Crystal  Symmetry  Case  Method  Remark  Result
BaGa<sub>2</sub>Se<sub>4</sub>  Cccm  -  AM05  -  hole conductivity effective mass (directional harmonic mean) 0.661 m0
HfZr<sub>5</sub>Ga<sub>2</sub>O<sub>2</sub>  Amm2  -  r²SCAN  -  ρ 7.950 g cm⁻³; average nearest-neighbor distance 2.377 Å; lattice parameter a 8.678 Å; b-axis lattice constant 3.454 Å; lattice constant c 11.23 Å; mean interatomic distance between zirconium and its 2 nearest neighbouring atoms 2.317 Å
Cd5Zn2Se7  Cm  S substituting for Se (site 1 of 7), 1 in 21  PET-OMat-S+D3(BJ) (machine-learned potential)  -  ΔE<sub>sub</sub> -0.30 eV
CsClF<sub>2</sub>  Pnnm  neutral V<sub>Cl</sub>, supercell of 32 atoms  SOGGA  -  net spin magnetisation per cell 1 μB; maximum local spin moment 0.237 μB
SnGeBi2Te5  R3m  neutral Bi vacancy (site 2 of 2), 36-atom cell  r2SCAN+rVV10  -  calculated width of the largest electronic gap close to E<sub>F</sub> 0.535 eV; calculated electronic gap between occupied and empty levels 0.000 eV
CsCaHClF  Pmmm  -  RPA@r2SCAN  doubtful: the cell and its end members may not have kept one structure  mixing enthalpy with respect to P4/mmm CsCaHF<sub>2</sub> and P4/mmm CsCaHCl<sub>2</sub> 51.24 meV per atom
Sr<sub>3</sub>Ag<sub>2</sub>  R-3  Ba<sub>Sr</sub> (14-fold site), with 11.1% barium  mBEEF  -  density of electronic states g(E) within roughly 0.4 eV on either side of the Fermi level 0.757 states/eV per atom
La<sub>2</sub>Ir<sub>5</sub>B<sub>4</sub>  Fmmm  neutral V<sub>B</sub>, supercell of 33 atoms  r²SCAN  -  density of electronic states g(E) within roughly 0.4 eV on either side of the Fermi level 0.203 states/eV per atom
Ag<sub>2</sub>HgGeS<sub>3</sub>Te(010)  Cm  film 8.0 angstroms in thickness  GGA-PBEsol  -  calculated energy band gap 1.38 eV
CsCl-type PdIn  -  Fe<sub>Pd</sub>, 1 of 16 replaced  r²SCAN  -  ΔE<sub>sub</sub> 1.73 eV
lead(IV) sulfide (PbS<sub>2</sub>)  -  thin film exposing the (010) face, around 10 angstroms thick, outermost lead swapped out for manganese  LDA  -  net magnetization 1.06 Bohr magnetons per atom
PdCuZnAl  P4mm  Li<sub>Zn</sub>, 1 of 8 replaced  GGA-PBEsol  -  density of electronic states g(E) within roughly 0.4 eV on either side of the Fermi level 0.279 states/eV per atom
Ba<sub>4</sub>As  Pm-3m  -  LDA  -  density of electronic states g(E) within roughly 0.4 eV on either side of the Fermi level 1.351 states/eV per atom
TaWSe<sub>3</sub>Te  P-6m2  neutral V<sub>Se</sub> (site 3 of 3), supercell of 36 atoms  HSE  -  density of electronic states g(E) within roughly 0.4 eV on either side of the Fermi level 0.323 states/eV per atom
Ti<sub>5</sub>WRu<sub>6</sub>  -  thin film exposing the (001) face, film thickness ~13 Å, {110}-oriented with respect to the parent cubic axes, Ir in place of the outermost Ru  HSE  -  calculated energy band gap 0.00 eV
VMnGa  I4mm  -  r2SCAN+SOC  -  density of electronic states g(E) within roughly 0.4 eV on either side of the Fermi level 0.768 states/eV per atom